With r2SCAN, we obtain for the S$_\text{C}$-N$_\text{i}$ associate in 4H-SiC [P6$_3$mc, #186] (4H polytype, charge +1, on the C site with 4 Si at 1.88 to 1.90 Å, atom: S with 4 Si at 2.14 to 2.19 Å and 1 N at 2.64 Å, part of the defect) a ground-state Bader charge of S of -1.60 e.